DFT results

At the r2SCAN level, ZnSe in F-43m (in shear on (111) along [11-2], other stresses relaxed) (remark: not checked against measurements; another distortion may set in much earlier) shows an engineering shear strain at the peak stress of 56 %.